We ran DFT (LDA) on Sc2SbTe in P4/mmm and found that its calculated band gap is 0.00 eV.
We ran r²SCAN+rVV10 on K2NaLiAg4I8 in P222 and found that its calculated band gap is 1.86 eV.
When RhPt5Pd4 in P4/mmm is calculated with r²SCAN+SOC, the calculated band gap is 0.00 eV.
When the (100) surface of Pd3In in Pmmn (6.9 Å film) is calculated with hybrid DFT (HSE06), the calculated band gap is 0.00 eV.